Calculated properties

Al2 Ge1 N4 Zn1 (I4̄), temperature: 600, bands: hse06, doping: 21 by Boltzmann transport at a constant relaxation time (r2SCAN's bands fitted to HSE06's, with spin-orbit coupling) -> p-type power factor maximised over carrier concentration at 600 K for a 10 fs scattering time 86.5 μW/(cm K²), maximum p-type power factor along the best axis at 600 K (τ = 10 fs) 104.7 μW/(cm K²), p-type PF_best/PF_worst at 600 K and the optimal doping for the best axis 2.1